DFT results

adsorbate-free monoclinic ZrO2(001) surface, ordered monolayer of the phosphonic acid C6H7O3P (R-PO(OH)2 → RPO3H* + H*, R = phenyl, H* on a surface anion), 2.48 molecules per nm², 2 per cell by rev-vdW-DF2 (remark: this kind of calculation missed its lab check; such changes were mostly too negative; the surface may rebuild to a lower form; protons moved, so the layer isn't quite the equation's product; includes a rearrangement of the surface) => work function change upon coating (vacuum level shift, no band bending) -2.00 eV
hydroxylated rutile SnO2(110), with 4.7 terminal OH and 4.7 bridging OH per nm², ordered monolayer of the aminosilane C14H16F17NSi (O-H* + R-SiMe2(NMe2) → O-SiMe2R* + HNMe2, R = 1H,1H,2H,2H-perfluorodecyl), 3.11 molecules per nm², 2 per cell by r²SCAN+rVV10 on rev-vdW-DF2 geometries (remark: this kind of calculation missed its lab check; sensitive to the slab's thickness; such changes were mostly too negative) => work function change upon coating (vacuum level shift, no band bending) 0.98 eV
adsorbate-free monoclinic HfO2(001) surface, ordered monolayer of the phosphonic acid C11H26NO3P (R-PO(OH)2 → RPO3H* + H*, R = 11-aminoundecyl, H* on a surface anion), 2.53 molecules per nm², 2 per cell by rev-vdW-DF2 (remark: this kind of calculation missed its lab check; such changes were mostly too negative; the surface may rebuild to a lower form; protons moved, so the layer isn't quite the equation's product; includes a rearrangement of the surface) => work function change upon coating (vacuum level shift, no band bending) -1.89 eV
bare ZrN(100), ordered monolayer of the amine C8H19N (R-NH2 → RNH2*, R = octyl), 3.82 molecules per nm², 2 per cell by BEEF-vdW on rev-vdW-DF2 geometries (remark: this kind of calculation missed its lab check; such changes were mostly too negative; its size may be too small, as electrons can leak through the layer) => work function shift relative to the uncoated surface -0.71 eV
clean iridium (111) surface, ordered monolayer of the alkyne C8H6 (R-C≡CH → RCC* + ½ H2, R = phenyl), 3.93 molecules per nm², 2 per cell by optB88-vdW on rev-vdW-DF2 geometries (remark: this kind of calculation missed its lab check; such changes were mostly too negative; noisy by about 0.05 eV) => work function shift relative to the uncoated surface -2.27 eV
bare tetragonal SrTiO3(001), TiO2-ended, ordered monolayer of the amine C8H19N (R-NH2 → RNH2*, R = octyl), 4.95 molecules per nm², 3 per cell by r²SCAN+rVV10 on rev-vdW-DF2 geometries (remark: this kind of calculation missed its lab check; such changes were mostly too negative) => work function change upon coating (vacuum level shift, no band bending) -2.88 eV
clean GaN(10-10), ordered monolayer of the carboxylic acid C7H6O2 (R-COOH → RCOO* + H*, R = phenyl, H* on a surface anion), 3.04 molecules per nm², 1 per cell by r²SCAN+rVV10 on rev-vdW-DF2 geometries (remark: this kind of calculation missed its lab check; such changes were mostly too negative) => work function change upon coating (vacuum level shift, no band bending) -1.40 eV
pristine anatase TiO2(101), ordered monolayer of the carboxylic acid C12H25NO2 (R-COOH → RCOO* + H*, R = 11-aminoundecyl, H* on a surface anion), 5.17 molecules per nm², 2 per cell by rev-vdW-DF2 (remark: this kind of calculation missed its lab check; such changes were mostly too negative) => work function change upon coating (vacuum level shift, no band bending) -0.45 eV
bare (1-102) surface of α-Al2O3, ordered monolayer of the amine C4H11N (R-NH2 → RNH2*, R = butyl), 4.11 molecules per nm², 1 per cell by BEEF-vdW on rev-vdW-DF2 geometries (remark: this kind of calculation missed its lab check; such changes were mostly too negative) => work function change upon coating (vacuum level shift, no band bending) -2.21 eV
bare β-Ga2O3(010), ordered monolayer of the carboxylic acid C19H38O2 (R-COOH → RCOO* + H*, R = octadecyl, H* on a surface anion), 2.91 molecules per nm², 2 per cell by optB88-vdW on rev-vdW-DF2 geometries (remark: this kind of calculation missed its lab check; such changes were mostly too negative) => work function change upon coating (vacuum level shift, no band bending) -1.51 eV
clean rutile GeO2 (110) surface, ordered monolayer of the sulfonic acid C10H5F17O3S (R-SO3H → RSO3* + H*, R = 1H,1H,2H,2H-perfluorodecyl, H* on a surface anion), 2.24 molecules per nm², 2 per cell by r²SCAN+rVV10 on rev-vdW-DF2 geometries (remark: this kind of calculation missed its lab check; sensitive to the slab's thickness; such changes were mostly too negative) => work function change upon coating (vacuum level shift, no band bending) -0.91 eV
clean cobalt (0001) surface, ordered monolayer of the carboxylic acid C7H5F9O2 (R-COOH → RCOO* + ½ H2, R = 1H,1H,2H,2H-perfluorohexyl), 3.81 molecules per nm², 2 per cell by BEEF-vdW on rev-vdW-DF2 geometries (remark: this kind of calculation missed its lab check; such changes were mostly too negative) => work function shift relative to the uncoated surface 0.77 eV
clean RuO2(110), ordered monolayer of the alcohol C12H26O (R-OH → RO* + H*, R = dodecyl, H* on a surface anion), 5.1 molecules per nm², 2 per cell by rev-vdW-DF2 (remark: this kind of calculation missed its lab check; r2SCAN+rVV10's magnetism here may be an artefact; such changes were mostly too negative; protons moved, so the layer isn't quite the equation's product; without spin, though the layer may be magnetic) => work function shift relative to the uncoated surface -1.45 eV
clean tantalum (110) surface, ordered monolayer of the thiol C11H24OS (R-SH → RS* + ½ H2, R = 11-hydroxyundecyl), 4.35 molecules per nm², 1 per cell by BEEF-vdW on rev-vdW-DF2 geometries (remark: this kind of calculation missed its lab check; such changes were mostly too negative; its size may be too small, as electrons may leak into the layer) => work function shift relative to the uncoated surface -3.11 eV
clean titanium (0001) surface, ordered monolayer of the thiol C6H6S (R-SH → RS* + ½ H2, R = phenyl), 3.85 molecules per nm², 2 per cell by rev-vdW-DF2 (remark: this kind of calculation missed its lab check; r2SCAN+rVV10's magnetism here may be an artefact; such changes were mostly too negative; a ring has leant over, and binds through its carbons; a packing with broken molecules is lower, so the layer may not last; without spin, though the layer may be magnetic) => work function shift relative to the uncoated surface -1.46 eV
clean AlN(10-10), ordered monolayer of the carboxylic acid C5H10O2 (R-COOH → RCOO* + H*, R = butyl, H* on a surface anion), 2.59 molecules per nm², 2 per cell by optB88-vdW on rev-vdW-DF2 geometries (remark: this kind of calculation missed its lab check; such changes were mostly too negative) => work function change upon coating (vacuum level shift, no band bending) -1.61 eV
clean TiN(100), ordered monolayer of the alcohol C10H5F17O (R-OH → RO* + ½ H2, R = 1H,1H,2H,2H-perfluorodecyl), 3.2 molecules per nm², 2 per cell by BEEF-vdW on rev-vdW-DF2 geometries (remark: this kind of calculation missed its lab check; such changes were mostly too negative) => work function shift relative to the uncoated surface 0.96 eV
4H-SiC(0001), with one OH on each top Si atom, ordered monolayer of the silanetriol C6H8O3Si (O-H* + R-Si(OH)3 → O-Si(OH)2R* + H2O, R = phenyl), 3.49 molecules per nm², 2 per cell by rev-vdW-DF2 (remark: this kind of calculation missed its lab check; on the hexagonally stacked one of this polytype's two terraces; such changes were mostly too negative; the silanes aren't cross-linked; the uncoated slab has two close forms, which differ in work function) => work function change upon coating (vacuum level shift, no band bending) -0.08 eV
hydrogen-terminated germanium (111) surface with a single hydrogen atom on every outermost germanium atom, ordered monolayer of the alkene C10H20 (Ge-H* + R-CH=CH2 → Ge-CH2CH2R*, R = octyl), 3.61 molecules per nm², 1 per cell by BEEF-vdW on rev-vdW-DF2 geometries (remark: this kind of calculation missed its lab check; such changes were mostly too negative) => work function change upon coating (vacuum level shift, no band bending) -0.72 eV
clean aluminum (111) surface, ordered monolayer of the carboxylic acid C12H22O2 (R-COOH → RCOO* + ½ H2, R = undec-10-enyl), 3.63 molecules per nm², 1 per cell by optB88-vdW on rev-vdW-DF2 geometries (remark: this kind of calculation missed its lab check; such changes were mostly too negative; noisy by about 0.05 eV; a thicker slab binds a little more weakly) => work function shift relative to the uncoated surface -1.26 eV
clean silver (111) surface, ordered monolayer of the phosphonic acid C11H25O3P (R-PO(OH)2 → RPO3H* + ½ H2, R = undecyl), 3.47 molecules per nm², 1 per cell by optB88-vdW on rev-vdW-DF2 geometries (remark: this kind of calculation missed its lab check; such changes were mostly too negative; noisy by about 0.05 eV) => work function shift relative to the uncoated surface -0.50 eV
clean rhodium (111) surface, ordered monolayer of the alkyne C8H6 (R-C≡CH → RCC* + ½ H2, R = phenyl), 4.6 molecules per nm², 2 per cell by BEEF-vdW on rev-vdW-DF2 geometries (remark: this kind of calculation missed its lab check; such changes were mostly too negative) => work function shift relative to the uncoated surface -1.43 eV
bare CoSi2(111), ending in a Si-Co-Si trilayer, ordered monolayer of the amine C18H39N (R-NH2 → RNH2*, R = octadecyl), 3.28 molecules per nm², 2 per cell by BEEF-vdW on rev-vdW-DF2 geometries (remark: this kind of calculation missed its lab check; such changes were mostly too negative) => work function shift relative to the uncoated surface -2.79 eV
clean rhenium (0001) surface, ordered monolayer of the carboxylic acid C11H5F17O2 (R-COOH → RCOO* + ½ H2, R = 1H,1H,2H,2H-perfluorodecyl), 2.54 molecules per nm², 1 per cell by rev-vdW-DF2 (remark: this kind of calculation missed its lab check; such changes were mostly too negative) => work function shift relative to the uncoated surface 0.10 eV